Calculated properties

formula & space group & case & method & remark & result \\
\hline
α-cristobalite SiO2(101) with 4.9 OCH3 per 100 Å² & - & etch step (*O)3Si(OCH3) + HCl(g) → (*O)3SiCl + CH3OH(g) (HCl replacing OCH3), simulation box with 1.63 nm² in-plane area & transition-state theory on HSE06-D3(BJ)//r²SCAN+rVV10 with a CCSD(T) cluster correction & r2SCAN+rVV10 missed its lab check on barriers & log10 of the rate of crossing the barrier in s⁻¹ (from the gas at 1 Torr, per free site, 25 °C) -19.5; log10 of the rate of crossing the barrier in s⁻¹ (from the gas at 1 Torr, per free site, 250 °C) -10.2; log10 of the rate of crossing the barrier in s⁻¹ (from the gas at 1 Torr, per free site, 600 °C) -5.2; log10 of the rate constant of crossing the barrier in s⁻¹ (from the adsorbed state, 25 °C) -13.9; log10 of the rate constant of crossing the barrier in s⁻¹ (from the adsorbed state, 250 °C) -2.9 \\
reaction Ni(CH2CHCH2)(Cp)* → Ni(cyclo[CCHCHCHCH])(CH2CHCH2)* + H* on Ni/Si-terminated NiSi(111) precovered with 1.7 CH2CHCH2 per nm² & - & slab area 1.16 × 10⁻¹⁴ cm² per cell & r²SCAN+rVV10//rev-vdW-DF2 & the same calculation in rev-vdW-DF2 missed its lab check on clean surfaces' barriers; the barrier may be far too high, as the path may not begin at the reactant's lowest pose; it binds differently on the clean surface & energy of the transition state less that on the clean surface, both relative to the gas -0.15 eV \\
co-substituted antipolar Pbca-Hf0.5Zr0.5O2 with Sc at a cation fraction of 3.12% and F at an anion fraction of 1.56% & - & σ = 0, single SQS configuration, Zr16Hf15ScO63F & r²SCAN+rVV10 & - & effective coordination number of Sc 7.0; mean bond length of Sc 2.150 Å; effective coordination number of Hf 6.9; mean bond length of Hf 2.134 Å; effective coordination number of Zr 6.8; mean bond length of Zr 2.148 Å \\
Ge(111), with one H on each top Ge atom & - & etch step (*Ge)GeH2F + H(g) → *Ge• + GeH3F(g) (H• breaking the last Ge-Ge back bond), 1.25 nm² cell & transition-state theory on HSE06-D3(BJ)//r²SCAN+rVV10 & this method missed its lab check on barriers; semilocal DFT tends to lower or remove radicals' barriers & log10 of the rate of crossing the barrier in s⁻¹ (from the gas at 1 Torr, per free site, 25 °C) 1.9; log10 of the rate of crossing the barrier in s⁻¹ (from the gas at 1 Torr, per free site, 250 °C) 3.4; log10 of the rate of crossing the barrier in s⁻¹ (from the gas at 1 Torr, per free site, 600 °C) 4.1 \\
AlN(0001) slab with three F adatoms per four first-layer Al atoms & - & surface Al atom (bonded to 3 N and F; 1.8 Å below the adsorbate-free surface's top heavy atom; one of 2 alike) beside intact adsorbed NH3, surface concentration Γ = 1.00 nm⁻² & HSE06 ΔSCF on r²SCAN+rVV10 geometries & its lab check passed, but had no case like this; the slab has an unscreened polarization field; the slab's own field lowers the top's lines by roughly 0.55 eV against the substrate's; a bond of the surface opens & core-level Al 2p3/2 binding-energy shift (relative to the substrate's own line) 0.93 eV \\
AlN with dual cation substitution by In (12.5%) and Gd (12.5%) in the layered-hexagonal (h-BN-type) phase, layers held planar & - & σ = 0, single SQS configuration, Al36In6Gd6N48 & r2SCAN & not checked against measurements & lattice constant a 3.436 Å; lattice constant c 4.462 Å \\
W(CH3)6* + H* → W(CH3)5* + CH4* step on the (110) surface of W & - & - & harmonic transition-state theory on rev-vdW-DF2 & this method missed its lab check on barriers; the path may rise further; a lower path, on which other bonds change too, may exist; only an estimate, as no saddle converged; further bonds break past the saddle & log10 of the forward rate constant in s⁻¹ (200 °C, per site at unit coverages) 9.3; log10 of the forward rate constant in s⁻¹ (300 °C, per site at unit coverages) 9.8; log10 of the forward rate constant in s⁻¹ (400 °C, per site at unit coverages) 10.2; log10 of the backward rate constant in s⁻¹ (300 °C, per site at unit coverages) -20.8 \\
H-covered 2×2 InP(001) surface & - & reaction GaCl3(g) + H* → GaCl2* + HCl(g) (exchange with a surface group; the molecule's Cl atom bonds to the surface group's H atom, and the rest of the molecule stays on the surface) at a surface P atom, one H per dimer, 1.39 nm² cell & RPBE//r²SCAN+rVV10 & not checked against measurements; the saddle may be that of another motion & activation barrier (from the adsorbed state) 1.34 eV; transition-state energy (relative to the separated reactants) 0.56 eV; reverse barrier (from the adsorbed products) -0.07 eV; overall barrier (largest rise from any state to a later one, desorption included) 1.41 eV \\
wurtzite gallium nitride & #186 & Ca_Ga, charge +1, spin 1, about Cs symmetry, nucleus: Ga with 4 N at 1.93 to 1.95 Å, 3.4 Å from the atom with the most spin, mean of 2 alike & DD-PBE0 on HSE06 geometries & the isotropic part lacks core polarization & isotropic ⁶⁹Ga hyperfine coupling a -7.83 MHz; axial ⁶⁹Ga hyperfine coupling b (A∥ = a + 2b) 0.27 MHz \\
gas-phase dissociative ionization e⁻ + Pt(CO)3(py) → Pt(CO)3⁺ + pyridine + 2 e⁻ & - & py: pyridine & B2GP-PLYP-D3(BJ)//ωB97X-D3(BJ) & not checked against measurements & thermochemical threshold energy at 0 K 9.12 eV \\
(Hf, C)-codoped Al0.67Sc0.33N in the layered hexagonal structure (buckling fixed at zero, 8.33% cation and 8.33% anion substitution, respectively) & - & σ = 0, single SQS configuration, Al28Sc16Hf4C4N44 & HSE06 on r²SCAN+rVV10 geometries & this method missed its lab check & computed band gap (counting any defect levels) 1.67 eV \\
an S vacancy with added F near the interface of amorphous SiO2 on monolayer MoS2 & - & 1.5 Å into the monolayer MoS2 from interface 1 & r²SCAN+rVV10 & one site in one model; a broken-symmetry spin state; not checked against measurements & binding energy (positive if bound) relative to a free F atom (charge -1 before and after) 4.12 eV; binding energy (positive if bound) relative to a free F atom (Fermi level at the CBM of monolayer MoS2) 4.12 eV \\
monoclinic hafnium oxide & - & W_Hf–Vac_O complex, spin-1 defect with charge -2, at the oxygen site surrounded by 3 hafnium atoms at an average of 2.08 Å, symmetry close to C1 & HSE06 & the ground state is unsure & net spin on all the Hf atoms 0.23 electrons; net spin on all the O atoms 0.46 electrons; net spin on all the W atoms 1.30 electrons \\
bimolecular gas-phase exchange TiH2I2 + SiH4 → TiH3I + SiH3I & - & - & PW6B95-D3(BJ)//ωB97X-D3(BJ) & not checked against measurements & reaction enthalpy at 298 K 124.1 kJ/mol \\
reaction Ti(CH3CH(CH3)O)4* → Ti(CH3CH(CH3)O)3* + CH3CH(CH3)O* on Si-terminated C54-TiSi2(111) precovered with 7.7 CH3 per nm² & - & slab area 1.82 × 10⁻¹⁴ cm² per cell & RPBE//rev-vdW-DF2 & the surface itself rearranges; an adsorbed state may be short-lived; the layer rearranges into a higher form than its reference, and a lower one may exist; a lower path, on which other bonds change too, may exist; the reactant is unbound in this method, so this means little & activation barrier from the adsorbed reactant 5.06 eV \\
product complex (PC) for RuF5 + HI → RuF4I + HF (protolysis, gas phase) & - & spin multiplicity 4 & ωB97X-D3(BJ) & - & entropy at 298 K and 1 bar relative to the separated reactants -100.6 J/(mol K); total Hirshfeld charge on the first reactant's atoms -0.35 e; net spin population on the first reactant's atoms 2.87 \\
amorphous multicomponent oxide with In, Ga and Zn cations in a mole ratio of 1:2:1 & - & Zn atom (bonded to 4 O; 2.57 Å from the defect) at an O vacancy holding two H (charge +2; as one H on metal and a hydroxyl; the missing O was bonded to 2 Ga and 1 Zn; nearest metals Ga at 1.6 Å, Zn at 2.7 Å, Ga at 2.8 Å, Ga at 2.8 Å and Ga at 3.1 Å) & LAK on r²SCAN geometries & such values missed their lab check; a learned potential made the glass & quadrupole coupling C_Q of ⁶⁷Zn -22.3 MHz \\
bare p(2x2) Si(100) slab with buckled Si–Si dimers & - & gain peak (mostly the antisymmetric C-H stretch of CH3 bonded to N) in the infrared difference spectrum (after less before, reacting groups only, field normal to the surface, 20 cm-1 line width) of the step SiMe3(NMe2) → SiMe3* + NMe2*, computational cell 1.2 nm² in area & r²SCAN+rVV10 & not checked against measurements; the product may have lower forms & infrared intensity gained (per cell, as that of one line of the same height) 21 km/mol \\
adsorbate-free Ir(111) & - & band of the antisymmetric deformation of CH3 bonded to Ga (mixed with the antisymmetric deformation of CH3 bonded to Ir; 4 modes per cell) at the reacting site after the step GaMe3 → GaMe2* + Me*, computational cell 1.0 nm² in area & PBEsol & not checked against measurements; the product may have lower forms & infrared intensity (per cell, field normal to the surface) 0.2 km/mol \\
aqueous Si-N bond cleavage of SiF2-NH in the SiF2NH(SiH2NH)2 ring (silicon nitride cluster model) by HF with H3O⁺ & - & 1 M pre-complexed etchant, +3 explicit H2O, associative route & ωB97M-V/SMD//B3LYP-D4 & this method missed its lab check; ωB97M-V's Si-N barriers are far below those from measured etch rates & Gibbs energy barrier at 25 °C (largest rise from the reactants or any minimum reached first) 24.3 kJ/mol; log10 of the Eyring rate per bond in s⁻¹ (25 °C, 1 mol/L of preassociated etchant) 8.5 \\
beta-gallium oxide & #12 & Hf_Ga–O_i complex, charge 0, spin 1/2, on the Ga site with 6 O at a mean 2.00 Å, about C1 symmetry, nucleus: O with 3 Ga at 1.81 to 1.96 Å, 4.41 Å from the atom with the most spin & HSE06 & this charge is never the stable one & principal ¹⁷O hyperfine value (smallest in size) -9.19 MHz; principal ¹⁷O hyperfine value (middle in size) -9.32 MHz; principal ¹⁷O hyperfine value (largest in size) -22.2 MHz; core-polarization part of the isotropic ¹⁷O hyperfine coupling 3.32 MHz \\
a-GaZnO (Ga:Zn = 1:1) & - & O atom (bonded to 2 Ga and 1 Zn at 1.83 to 1.98 Å), quenched, defect-free, sample ID 7 & HSE06 on r²SCAN geometries & such values missed their lab check; a learned potential made the glass & quadrupole coupling C_Q of ¹⁷O 5.78 MHz \\
protonolysis reaction PtF6 + (CH3)3CNH2 → Pt((CH3)3CNH)F5 + HF in the gas phase & - & - & transition-state theory with Eckart tunneling on ωB97M-V//ωB97X-D3(BJ) & this method missed its lab check on rates; in ωB97M-V at 300 °C it's limited by collisions, so only an upper bound; overstated, as the saddle lies below the reactants; strong spin-orbit coupling is left out & log10 of the reaction probability per collision (100 °C, high-pressure limit) 0.0; log10 of the reaction probability per collision (200 °C, high-pressure limit) 0.0; log10 of the reaction probability per collision (300 °C, high-pressure limit) 0.0; log10 of the reaction probability per collision (400 °C, high-pressure limit) 0.0 \\
initially clean Mo(110) with 21.5 F atoms added per nm² & - & recoil ejection of F from the surface, T = 0 K, cell area A = 0.84 nm², E_recoil = 5.745 eV, outward and ⊥ surface, outermost F bound to 1 surface Mo, single trajectory & r²SCAN molecular dynamics & - & kinetic energy of the F along the normal (at 7.48 fs) 3.97 eV; kinetic energy of the F along the normal (at 17.17 fs) 2.12 eV; kinetic energy of the F along the normal (at 30.45 fs) 1.16 eV; kinetic energy of the F along the normal (at 44.56 fs) 0.84 eV \\
lone indium adatom on otherwise adsorbate-free β-Si3N4(0001) & - & - & HSE06+D3(BJ)//r²SCAN+rVV10 & the same calculation in r2SCAN+rVV10 missed its lab check on metal adatoms; the adatom is metastable, as it's lower once it enters or rearranges the surface; the surface is metastable, as it has a lower form & adsorption energy from the free atom (negative if bound) -3.075 eV \\
reaction in which OH⁻ cleaves the Sn–N bond of SnF3-NHSn(OH)3, a model fragment of an oxidised tin nitride surface, in an aqueous medium & - & microsolvated by 3 additional H2O, c(etchant) = 1 mol/L, bond hydrolysis & r²SCAN-D4/SMD//B3LYP-D4 & this method missed its lab check; no saddle was found, so a constrained structure stands in for it; includes the metal's uptake of water; the metal may hold too few waters; forms with a further bridge, which can be much lower, were left out & Gibbs energy of the transition state relative to the separated reactants (Sn-N breaks, 25 °C) -168.7 kJ/mol \\
hydrogenated amorphous SiC with 42 atomic percent hydrogen (simulated as Si40C44H60) & - & reaction Si-C + HBr → Si-Br + H-C of one molecule with one Si-C bond, for cleavage of one typical Si–C bond of length 1.92 Å, Si center bound to 4 C, departing C bound to 2 H and 2 Si, angles at C of 103°, 109° and 120° to the bond & r²SCAN+rVV10 & barely checked against measurements; the glass is a bond-switching model; other bonds change too; probably about 0.2 eV too low, to judge by coupled cluster on molecules; the highest of 2 saddles; a higher saddle may lie on the way & transition-state energy (relative to the free gas and the empty glass) 3.44 eV; activation barrier (from the molecule's lowest state beside the bond) 0.31 eV \\
hafnon (hafnium silicate) & - & B_Si–P_Si complex, charge -1, spin 1/2, about C1 symmetry, nucleus: O with 1 P at 1.60 Å and 2 Hf at 2.21 to 2.27 Å, 1.6 Å from the atom with the most spin & DD-PBE0 on HSE06 geometries & this charge is never the stable one & isotropic ¹⁷O hyperfine coupling a -20.5 MHz; axial ¹⁷O hyperfine coupling b (A∥ = a + 2b) -4.61 MHz; quadrupole coupling eQVzz/h of ¹⁷O -5.97 MHz; net spin on the atom (in its Voronoi cell) 0.028 electrons \\
4H-silicon carbide & - & As_Si–H_i complex, at a hexagonal (h) Si lattice site, total spin moment 0 μB in the +2 charge state and 1 μB in the +1 charge state, a metastable rather than ground state in the +1 charge state & r2SCAN & a lower electronic state was found; one charge is never the lowest (negative U); the pair isn't bound at some charges; one vibration describes it poorly; such barriers missed their lab check, and real ones can be far lower & classical capture barrier from the configuration-coordinate curves (hole capture at charge +1) 0.19 eV \\
Si–Si bond cleavage in the SiGe cluster model SiF3-Si(SiH3)2GeH3 by OH⁻ in aqueous solution & - & microsolvated by 3 extra waters, 1 mol/L etchant, associative route & r²SCAN-D4/SMD//B3LYP-D4 & this method missed its lab check; the change with temperature is unreliable & log10 of the Eyring rate per bond in s⁻¹ (80 °C, 1 mol/L of etchant) 5.5 \\
Pca2₁ ZrO2 with Si on 3.12% and Ce on 3.12% of the cation sites & - & σ = 0, single SQS configuration, Zr30SiCeO64 & r²SCAN+rVV10 & - & mean static permittivity (at fixed strain) 28.4; static permittivity along the long axis a (at fixed strain) 23.1; static permittivity along b (at fixed strain) 32.3; static permittivity along the polar axis c (at fixed strain) 29.7 \\
Pd segregated at the Σ7 (21-30)[0001] symmetric tilt grain boundary in hcp Ru & - & Ru substitutional site, 0.8 Å off the boundary plane, 1 solute/0.61 nm² & r2SCAN & this method missed its lab check & segregation energy from a substitutional site in bulk Ru (negative if bound) -0.20 eV \\